crystal; space group; system; method; remark; unstable stacking energy, atoms relaxed laterally as well as along the fault normal [mJ/m²]
Zr; P63/mmc; slip by 1/3[-12-10] on the (10-11) plane; LDA on r²SCAN geometries; not checked against measurements; 570
RuAl; Pm-3m; slip by 1/2[1-11] on the (110) plane, normal strain of +3% across the plane (positive = tensile), σ⊥ held at the resulting value and its work included; LDA on r²SCAN geometries; not checked against measurements; 841